Calculations on a (100) slab of Li5CuO4 (lithium copper oxide) (space group #2) (13.2 Å film) with DFT-r2SCAN yield a computed band gap of 1.35 eV.